First-principles data

With G0W0@ωB97X-D3(BJ)//ωB97X-D3(BJ), we obtain for gaseous Zn(OtBu)2 (name: bis(tert-butoxo)zinc) (remark: not checked against measurements) an ionization energy of occupied level 2, counted from the highest, degenerate levels grouped of 10.1 eV, an ionization energy of occupied level 3, counted from the highest, degenerate levels grouped of 10.5 eV, an ionization energy of occupied level 4, counted from the highest, degenerate levels grouped of 12.4 eV, an ionization energy of occupied level 5, counted from the highest, degenerate levels grouped of 12.9 eV, an ionization energy of occupied level 6, counted from the highest, degenerate levels grouped of 13.0 eV and an ionization energy of occupied level 7, counted from the highest, degenerate levels grouped of 13.2 eV.